* cubic BN, Mn_B, charge 0, spin 2, about D2d symmetry, nucleus: B with 4 N at 1.55 to 1.57 Å, 4.44 Å from the atom with the most spin, mean of 12 alike: hybrid DFT (HSE06) (remark: the ground state is unsure; in a test radical the isotropic part was over 25% off the all-electron value) smallest-magnitude ¹¹B A-tensor principal component -0.23 MHz, ¹¹B principal hyperfine component A2 (intermediate in magnitude) -0.28 MHz, principal ¹¹B hyperfine coupling constant with the largest absolute value 0.58 MHz, core-polarization contribution to the ¹¹B isotropic hyperfine coupling constant 0.00 MHz